Task: estimate the r²SCAN result for Pd₈AuSb₂ [C2/m].
Answer: dNN(Pd–Sb) 2.61 Å and dNN(Pd–Au) 2.77 Å

Q: What does r²SCAN give for LaMg₃ [Fm3̄m]?
A: The dNN(La–Mg) is 3.25 Å and the shortest Mg–Mg bond length is 3.25 Å.